Calculated properties

When the (110) facet of Zn$_4$P$_6$N$_{12}$S (No. 217) (terminated by half a plane of P over 2 N) is calculated with r²SCAN, the outer atoms move out from slab middle (P) is 0.09 Å. When the (10-1) surface of CsLa(SO4)2 (P21/c) (ending in Cs (out of CsLaO) over O, O, O, S, LaO (out of CsLaO) and 2 O) is calculated with r²SCAN, the outer atoms move out from slab middle (Cs) is -0.28 Å. When the (001) facet of Ca$_3$Cu$_2$O$_4$Cl$_2$ (No. 139) (terminated by Cl over Ca) is calculated with r²SCAN, the outer atoms move out from slab middle (Cl) is 0.05 Å. When the (110) facet of Sr$_2$ZnTeO$_6$ (No. 12) (terminated by half a plane of Zn over O) is calculated with r²SCAN, the outer atoms move out from slab middle (Zn) is -0.68 Å. When the (102) facet of ordered Hg$_{0.25}$Cd$_{0.75}$Te (No. 121) (terminated by HgCd$_3$Te$_4$ over HgCd$_3$Te$_4$) is calculated with r2SCAN+rVV10, the outer atoms move out from slab middle (Te) is 0.24 Å, the outer atoms move out from slab middle (Cd) is -0.61 Å and the outer atoms move out from slab middle (Hg) is -0.61 Å. We ran r²SCAN on the (010) facet of Tb$_2$Si$_2$O$_7$ (No. 2) (terminated by O (out of 3 O) over O, 2 O (out of 3 O) and Si) and found that its outer atoms move out from slab middle (O) is -0.72 Å. When the (100) facet of Nb$_9$MoO$_{25}$ (No. 5) (terminated by O over Nb, O (out of NbO), half a plane of O, Nb (out of NbO), O, O and O) is calculated with r2SCAN+U, the outer atoms move out from slab middle (O) is 0.22 Å. We ran r2SCAN+rVV10 on the (001) facet of C$_{12}$H$_{12}$Br$_3$N$_2$Sb (No. 2) (terminated by Br over 2 H) and found that its outer atoms move out from slab middle (Br) is -0.32 Å. When the (100) facet of Ba$_2$Si (No. 62) (terminated by Ba over Ba) is calculated with r²SCAN, the outer atoms move out from slab middle (Ba) is -0.60 Å. We ran r²SCAN on the (0001) facet of shandite Co$_3$InSnS$_2$ (terminated by half a plane of In over S) and found that its outer atoms move out from slab middle (In) is -0.11 Å. When the (101) facet of LiSi$_2$B (No. 137) (terminated by Li over 2 Si) is calculated with r²SCAN, the outer atoms move out from slab middle (Li) is 0.04 Å. We ran r2SCAN+rVV10 on the (11$\bar{2}$) facet of AsTeSe (No. 12) (terminated by AsTeSe over AsTeSe) and found that its outer atoms move out from slab middle (Se) is -0.04 Å, its outer atoms move out from slab middle (As) is -0.23 Å and its outer atoms move out from slab middle (Te) is 0.01 Å.